When Ag2MgCl2Br2 in Cmmm, no. 65 is calculated with PBEsol, the crystallographic density D_x is 4.730 g/cm3, the average nearest-neighbor distance ⟨d_NN⟩ is 2.623 angstrom, the lattice constant a is 7.730 angstrom, the unit cell dimension b is 11.12 angstrom, the cell parameter along the c axis is 3.846 angstrom and the mean distance between the silver site and the 6 closest atoms is 2.754 angstrom. When Sc2CrNi9 in P4/mmm (+1% uniaxial strain along [001]) is calculated with PET-OMat-S (machine-learned potential), the cell volume per atom is 12.1 A^3/atom. When Mn2PdIn in F-43m, no. 216 is calculated with SevenNet-l3i5 (machine-learned potential) (remark: without LO-TO splitting), the highest Γ-point phonon frequency is 203 cm⁻¹. We ran HSE06 on ordered Ga0.25Al0.75P in Pmm2, no. 25 (-1.5% (100) biaxial strain) and found that its calculated smallest direct gap is 2.080 eV. We ran GW (G₀W₀@r2SCAN) on TiVO3 in R3c and found that its calculated energy band gap is 0.68 eV. When CoRh3Sb4S4 in R3, no. 146 (constrained to the CoRh3As4S4 lattice) is calculated with r2SCAN, the calculated energy band gap is 0.99 eV. We ran r2SCAN on Sc4Zr2Al2SiC in I4/mmm, no. 139 (-2.4% [100] uniaxial strain) and found that its cell parameter along the c axis is 9.547 angstrom, its crystallographic density D_x is 3.649 g/cm3, its average nearest-neighbor distance ⟨d_NN⟩ is 2.445 angstrom, its d_min(Sc–first shell) is 2.197 angstrom, its longest Sc–neighbour distance in the first coordination sphere is 2.468 angstrom and its mean transverse normal strain is 0.660 %. We ran PET-OMat-S (machine-learned potential) on TaCoNiGa in F-43m, no. 216 (remark: without LO-TO splitting) and found that its highest Γ-point phonon frequency is 196 cm⁻¹. When C10H12P2O4 in P-1, no. 2 (external pressure of 0.5 GPa) is calculated with SOGGA11, the calculated smallest direct gap is 3.908 eV. When Ni2Cu2Al3 in I4mm, no. 107 (-2.4% (001) biaxial strain) is calculated with HSE06, the near-Fermi-level density of states (DOS, window half-width ≈ 0.2 eV) is 0.220 states/eV per atom, the strain energy per atom is 6.711 meV atom⁻¹ and the avg. in-plane stress (+ = tension) is -4.068 GPa. We ran HSE06 on a two-dimensional crystal of CoCrS2Br2 (uniaxially strained by -2% along a shortest lattice vector) and found that its net magnetic moment μ is 0.50 Bohr magnetons per atom. We ran SCAN on Ga3AlAs3Sb in R3m, no. 160 (remark: doubtful: it includes the strain energy of another functional's geometry) and found that its formation energy is -0.34 eV per atom. When Cd3Hg3Se5Te in P3m1 is calculated with PBEsol, the lattice constant a is 4.373 angstrom, the cell parameter along the c axis is 21.41 angstrom, the crystallographic density D_x is 6.844 g/cm3 and the average nearest-neighbor distance ⟨d_NN⟩ is 2.660 angstrom. When Ba5Bi2OS in P4/mmm is calculated with PBEsol, the calculated energy band gap is 0.41 eV. We ran HSE06 on GaAl4BP6 in Cm, no. 8 and found that its average electron effective mass is 0.36 m_e. When La3Ta2N5O2 in I4/mmm, no. 139 is calculated with MACE-MPA-0 (machine-learned potential), the frequency of the lowest Γ-point optical mode (negative values denote imaginary frequencies) is -42.85 cm⁻¹. We ran PBEsol on Cu3SbTe4 in Pmm2, no. 25 (atomic ordering with Aem2 symmetry) and found that its formation energy is 0.02 eV per atom. We ran r2SCAN+D3(BJ) on Mg5Zr4 in I4/mmm, no. 139 (-1% (110) biaxial strain) and found that its cell volume per atom is 22.0 A^3/atom. When ordered Sn0.2Ge0.8Se in C2/m, no. 12 (-1% [100] uniaxial strain) is calculated with LDA, the calculated energy band gap is 0.00 eV. When FePd4In5 in P4/mmm, no. 123 is calculated with BEEF-vdW, the near-Fermi-level density of states (DOS, window half-width ≈ 0.2 eV) is 0.526 states/eV per atom, the spin polarization near E_F is -33.43 % and the maximum local spin moment is 2.448 Bohr magnetons. When Ti4MoPt3 in P4/mmm, no. 123 is calculated with TM (remark: doubtful: it includes the strain energy of another functional's geometry), the formation energy is -0.67 eV per atom. We ran PBEsol on Ru6Cd5P in Immm, no. 71 (external pressure of 10 GPa) and found that its cell volume per atom is 14.8 A^3/atom. We ran PBEsol+DMFT on MoS2 (molybdenum disulfide) in P42/mnm, no. 136 and found that its largest local d moment surviving at long times in the paramagnet is 0.242 Bohr magnetons, its largest instantaneous d-electron local moment is 1.797 Bohr magnetons and its mass enhancement factor is 1.206. We ran WC on MoAu4 in C2/m (on the lattice of CrAu4) and found that its near-Fermi-level density of states (DOS, window half-width ≈ 0.4 eV) is 0.798 states/eV per atom and its maximum local spin moment is 1.432 Bohr magnetons.